Ni6AuCu2Sn3 [I4/mmm], neutral H(i), periodic cell with 24 atoms by LDA → density of states within about 0.4 eV of the Fermi level 0.517 states/eV per atom
SrAs(11-20) slab [P-6m2], thickness t = 14.4 Å by HSE06 → calculated smallest direct gap 0.368 eV
CdSiSb2 [I-42d] by SevenNet-l3i5 (machine-learned potential) → formation energy 0.1 eV per atom
Sc4Y4As4Bi3Sb [R3m] by HSE06 → volume 25 Å³ per atom
Fe5Ge [P-3m1] by vdW-DF-cx (remark: doubtful: it includes the strain energy of another functional's geometry) → formation energy -0.1 eV per atom
ordered Ga0.75Al0.25N [Cm] by LDA (remark: doubtful: it includes the strain energy of another functional's geometry) → formation energy -1.0 eV per atom
CaGaAl2 [Pnma] by PBEsol → density of states within about 0.4 eV of the Fermi level 0.344 states/eV per atom
RhPt2Al4 [R-3m] by PBEsol+DMFT → largest lasting moment of a d shell in the paramagnet 0.000 μB, largest instantaneous moment of a d shell 1.116 μB, mass enhancement of the quasiparticles 1.017
CaPd4Bi2(100) slab [P4_2/mnm], thickness t = 8.0 Å by HSE06 → work function 3.6 eV
Ga2Se3 [C2/m], 2D sheet, 1-layer-thick film by HSE06+D3(BJ) → ionization potential 5.7 eV
Pd4In3 [R-3], Al substituting for In, 1 in 12 by HSE06 → substitution energy -0.6 eV
ordered Hg0.25Zn0.75S [Pmn2_1], Te(S) (site 2 of 3), 1/16 substitution by LDA → calculated widest gap near the Fermi level 1.204 eV, calculated gap between filled and empty levels 1.204 eV
Hg2Mg2S3Te [P4mm] by r²SCAN-L → density of states within about 0.4 eV of the Fermi level 0.159 states/eV per atom
Ba2YInAg2S2Se4 [C2/m] by MACE-MPA-0 (machine-learned potential) → formation energy -1.3 eV per atom
Ti2MoCu [P4/mmm], (110) surface, 4.5 Å film by EAM (force field) → surface energy 1.7 J/m²
Sc2MoO6(001) slab [P4_2/mnm], thickness t = 4.6 Å by HISS → calculated band gap 3.9 eV
CaSn2Se3 [C2/m], (010) surface, 12.7 Å film by HSE06 → calculated smallest direct gap 1.026 eV
La6SnBi [P4/mmm], neutral Sn(Bi), 32-atom cell, μ_i = μ_i(pure element) by MACE-MPA-0 (machine-learned potential) → formation energy 0.1 eV
HfTaNbC3 [P3m1], B(C) (site 5 of 6), 1/24 substitution by r2SCAN (remark: doubtful: the result may have an error that comes from the set-up or the analysis) → mean distance from the doped site to its 6 nearest neighbours 2.315 Å
SrAgBi [F-43m], (110) surface, 5.0 Å film by r²SCAN+D3(BJ) → electron affinity 2.8 eV
CuBiS2(010) slab [Fdd2], thickness t = 9.7 Å by HSE06 (remark: doubtful: the cells may differ in a second way, such as a distortion that only some of them made, so their differences needn't come from the stated change) → calculated band gap 1.8 eV [observed: bulk CuBiS2 (Pnma): band gap = 1.65 eV]
ordered GaAs0.8Sb0.2 [I-4] by PBEsol (remark: doubtful: the gap is so narrow that the bands may be inverted) → mean electron effective mass 0.02 electron masses
MgAu8Al2 [P-1], Si(Al), 1/6 substitution by PBEsol (remark: doubtful) → substitution energy 1.4 eV
MgLaRhSi2 [I-4m2], (100) surface, 10.3 Å film by vdW-DF3-opt1 → work function 3.8 eV